First-principles data

| Formula | Symmetry | System | Functional | Remark | Result | experiment |
|---|---|---|---|---|---|---|
| Y₃RhZn₂ | P4/mmm | - | HSE06 | - | E_form -0.61 eV/atom | - |
| BaBiO₃ | R3 | - | RS-DDH | - | theoretical direct band gap 3.524 eV | - |
| Ti₃Ir₂CoAl₃ | P6̄2m | - | PBEsol | - | bulk modulus B 183 GPa | - |
| Mg2PbGeBi4 | I-4 | - | BLYP | - | mean atomic volume 41.0 Å³/atom | - |
| In₂AlBi₃ | Cm | - | PET-OMAD-S (machine-learned potential) | without LO-TO splitting | top zone-centre optical mode 181 1/cm | - |
| NbNi3 | Pmmn | +1% uniaxial strain along [010] | PET-OMAD-S (machine-learned potential) | without LO-TO splitting | top zone-centre optical mode 267 1/cm | - |
| CdSiF₆ | R3̄ | - | DD-PBE0 | - | theoretical direct band gap 11.59 eV | - |
| KH₂N | P2₁/m | - | GW (G₀W₀@HSE06) | - | theoretical direct band gap 5.444 eV | - |
| ordered AlP₀.₅As₀.₂₅Sb₀.₂₅ | I4̄ | - | r2SCAN | - | mean atomic volume 23.1 Å³/atom | - |
| SrGaSb | P3m1 | - | PET-OMat-S+D3(BJ) (machine-learned potential) | - | bulk modulus B 40 GPa | - |
| ordered CaMg₂Te₁.₅S₁.₅ | C2/m | - | LDA | - | E_form -1.39 eV/atom | - |
| Hg₃SeTe₂ | I4̄m2 | uniaxial strain ∥ [100]: -2.25%, transverse dimensions constant | HISS+SOC | - | ΔE vs. the undeformed cell 4.247 meV atom⁻¹; uniaxial normal stress (compression negative) -1.863 GPa | - |
| Zn₂SnTe₄ | I4̄ | - | SevenNet-l3i5+D3(BJ) (machine-learned potential) | - | C44 23.40 GPa; νH 0.315; polycrystalline longitudinal elastic wave velocity vl 3.190 km/s; polycrystalline transverse sound velocity 1.659 km/s; Debye temperature from elastic constants 176.2 K | - |
| corundum V₂O₃ | R3̄c | -3% isotropic strain within the (101̄0) plane | HSE06 | - | maximum local spin moment 1.639 μ_B | unstrained V2O3 (R-3c): ordered moment 1.2 μB (for V) |
| Cu2GaAlTe4 | I-4 | - | MACE-MPA-0 (machine-learned potential) | - | mean atomic volume 28.3 Å³/atom | - |
| V3N | P6322 | - | PET-OMat-S (machine-learned potential) | - | E_form -0.70 eV/atom | - |